{"compound": "Mo₄IrPt₃", "space_group": "No. 38", "method": "HSE", "calculated band gap [eV]": 0.00}
{"compound": "BeAg2Br4", "space_group": "I-42m", "method": "M06-SX", "calculated band gap [eV]": 3.89}
{"compound": "zirconium orthogermanate", "space_group": "No. 141", "method": "r²SCAN", "calculated band gap [eV]": 5.12}
{"compound": "Be₄Mg₃Se₂Te₅", "space_group": "No. 160", "method": "r²SCAN+SOC", "calculated band gap [eV]": 1.88}
{"compound": "ordered Mg₀.₂₅Cd₀.₂₅Zn₀.₅Se₀.₅S₀.₅", "space_group": "No. 5", "system": "-1.5% (001) biaxial strain", "method": "HSE", "calculated band gap [eV]": 2.75}
{"compound": "CsRhTe2", "space_group": "R-3m", "method": "HSE", "calculated band gap [eV]": 1.17}
{"compound": "Si₆GeCSn₄", "space_group": "No. 5", "system": "+2.4% (001) biaxial strain", "method": "TPSS", "calculated band gap [eV]": 0.00}
{"compound": "ordered In₀.₄Al₀.₆P", "space_group": "No. 119", "system": "at 3 gigapascals", "method": "HISS", "calculated band gap [eV]": 2.29}
{"compound": "Cd₃S₂Te", "space_group": "No. 160", "method": "HSE", "calculated band gap [eV]": 0.84}
{"compound": "Ta₄SiC₂Sb", "space_group": "No. 187", "method": "MVS", "calculated band gap [eV]": 0.00}
{"compound": "Sr₃LaY₃O₉", "space_group": "No. 146", "method": "HISS+SOC", "calculated band gap [eV]": 5.79}
{"compound": "CaLa₂Cd₃", "space_group": "No. 123", "system": "same cell size and shape as CaLa₂Zn₃", "method": "r²SCAN", "calculated band gap [eV]": 0.00}